* monoclinic CdZn4Se3Te2 (space group Cm), (001) plane strained biaxially by +1.6%, remaining dimensions unchanged: HSE06 (remark: doubtful) harmonic average of the effective mass of holes over crystal directions 0.294 m₀
* monoclinic AlPSe (space group P2_1/m): LDA harmonic average of the effective mass of holes over crystal directions 0.672 m₀
* SrCaOsH6 (space group F-43m): HSE06 (remark: doubtful) harmonic average of the effective mass of holes over crystal directions 6.575 m₀
* orthorhombic sodium silver oxide (NaAgO2) (space group Pmmm): PBEsol+D3(BJ) harmonic average of the effective mass of holes over crystal directions 1.892 m₀
* MnTiF6 (space group P-1), -3% biaxial strain in the (010) plane, other dimensions held: BLYP (remark: doubtful) harmonic average of the effective mass of holes over crystal directions 1.703 m₀
* orthorhombic molybdenum tungsten sulfide (MoW3S8) (space group Imm2), -0.5% strain applied along the [100] axis: r2SCAN+D3(BJ) harmonic average of the effective mass of holes over crystal directions 0.677 m₀, E(ε) − E(0) 0.368 meV/atom, uniaxial stress σ (positive in tension) -1.212 GPa
* rhombohedral lanthanum titanium oxide (La4Ti3O12) (space group R-3), strained +1.8% in shear between [11-20] and [1-100]: r²SCAN (remark: doubtful) harmonic average of the effective mass of holes over crystal directions 1.353 m₀
* triclinic C4Cl4S3 (space group P-1): rVV10 harmonic average of the effective mass of holes over crystal directions 3.366 m₀
* monoclinic InBiSb2S3Te3 (space group Pm): rev-vdW-DF2 (remark: doubtful: the gap is so narrow that the bands may be inverted) harmonic average of the effective mass of holes over crystal directions 0.334 m₀
* K3NbO2SeS (space group Cmm2): r²SCAN harmonic average of the effective mass of holes over crystal directions 2.077 m₀, relative energy vs. Cm ordering 1.615 meV/atom
* AcCuTeO6 (space group P312): mBEEF (remark: doubtful) harmonic average of the effective mass of holes over crystal directions 5.308 m₀
* monoclinic InSiGe2C3N (space group Pm): optB86b-vdW harmonic average of the effective mass of holes over crystal directions 0.522 m₀
* Ag3P11 (space group Cm), -1.5% biaxial strain in the (001) plane: PBEsol harmonic average of the effective mass of holes over crystal directions 0.308 m₀, E(ε) − E(0) 3.605 meV/atom, average in-plane stress (tensile positive) -1.941 GPa
* tetragonal Na2PbSiSe4 (space group I-42m): MGGAC harmonic average of the effective mass of holes over crystal directions 0.450 m₀, median of the energy distribution of optical transitions 5.616 eV
* KGaTe2 (space group Cccm): WC harmonic average of the effective mass of holes over crystal directions 0.944 m₀
* Sc2AlNbO7 (space group C2/m), C2/m order with 100% unlike pairs: r²SCAN (remark: doubtful) harmonic average of the effective mass of holes over crystal directions 4.197 m₀